Calculations on the gas-phase dissociation ZnMe(Me-amd) → Zn(Me-amd) + CH3 (Me-amd: N,N'-dimethylacetamidinato) with B2GP-PLYP-D3(BJ)//ωB97X-D3(BJ) (remark: not checked against measurements) yield a bond dissociation energy D_0 of 3.08 eV.
With PBE0-D3(BJ)//ωB97X-D3(BJ), we obtain for cleavage of the LaH2–NH2 bond in gas-phase LaH2(NH2) (remark: not checked against measurements) a bond dissociation energy D_0 of 4.05 eV.
With B2GP-PLYP-D3(BJ)//ωB97X-D3(BJ), we obtain for the gas-phase dissociation SiH(NsBu2) → SiH + NsBu2 (remark: not checked against measurements) a bond dissociation energy D_0 of 3.99 eV.
With PBE0-D3(BJ)//ωB97X-D3(BJ), we obtain for the removal of one hydrogen atom from an isolated C2H3Cl molecule to leave CH2CCl (parent molecule: chloroethylene) (remark: not checked against measurements) a bond dissociation energy D_0 of 4.45 eV.
Calculations on the gas-phase dissociation GaCl(OMe) → Ga(OMe) + Cl with CCSD(T)//ωB97X-D3(BJ) (remark: not checked against measurements) yield a bond dissociation energy D_0 of 2.07 eV.
Calculations on the gas-phase dissociation Pd(PMe3) → Pd + PMe3 with B2GP-PLYP-D3(BJ)//ωB97X-D3(BJ) (remark: not checked against measurements) yield a bond dissociation energy D_0 of 2.23 eV.
With r2SCAN-D4//ωB97X-D3(BJ), we obtain for the removal of one oxygen atom from an isolated HNO molecule to leave NH (remark: not checked against measurements) a bond dissociation energy D_0 of 4.92 eV.
With r2SCAN-D4//ωB97X-D3(BJ), we obtain for the gas-phase dissociation Zr(CH2tBu)Cl3 → ZrCl3 + CH2tBu (remark: not checked against measurements) a bond dissociation energy D_0 of 2.72 eV.
With B2GP-PLYP-D3(BJ)//ωB97X-D3(BJ), we obtain for cleavage of the FeF2(CO)2–CO bond in gas-phase FeF2(CO)3 (remark: not checked against measurements) a bond dissociation energy D_0 of 0.24 eV.
Calculations on cleavage of the CH2–OH bond in gas-phase CH2OH (parent molecule: hydroxymethyl radical) with ωB97M-V//ωB97X-D3(BJ) (remark: not checked against measurements) yield a bond dissociation energy D_0 of 4.56 eV.
Calculations on the gas-phase dissociation Ir(acac)(CO)2 → Ir(acac)(CO) + CO (acac: acetylacetonato) with PBE0-D3(BJ)//ωB97X-D3(BJ) (remark: not checked against measurements) yield a bond dissociation energy D_0 of 3.12 eV.
Calculations on the removal of one chlorine atom from an isolated C2Cl4 molecule to leave CCl2CCl (parent molecule: tetrachloroethylene) with B2GP-PLYP-D3(BJ)//ωB97X-D3(BJ) (remark: not checked against measurements) yield a bond dissociation energy D_0 of 3.78 eV.
With r2SCAN-D4//ωB97X-D3(BJ), we obtain for the removal of one iodine atom from an isolated SiF2I2 molecule to leave SiF2I (remark: not checked against measurements) a bond dissociation energy D_0 of 3.08 eV.
With CCSD(T)//ωB97X-D3(BJ), we obtain for the removal of one oxygen atom from an isolated RuO2H2 molecule to leave Ru(O)H2 (remark: not checked against measurements; some of this molecule's thresholds have a large triples correction) a bond dissociation energy D_0 of 5.67 eV.
Calculations on the gas-phase dissociation MeCpH → C5H5 (SMILES [C]1=CC=CC1) + CH3 (parent molecule: 1-methylcyclopentadiene) with r2SCAN-D4//ωB97X-D3(BJ) (remark: not checked against measurements) yield a bond dissociation energy D_0 of 4.26 eV.
With ωB97M-V//ωB97X-D3(BJ), we obtain for the gas-phase dissociation Y(OMe)3 → Y(OMe)2 + OCH3 (remark: not checked against measurements) a bond dissociation energy D_0 of 4.75 eV.